DFT results

| crystal | symmetry | theory | energy of formation [eV/atom] |
|---|---|---|---|
| Hf<sub>2</sub>Zr<sub>2</sub>C<sub>3</sub>N | R3m, No. 160 | PET-MAD-S 1.6 (machine-learned potential) | -1.36 |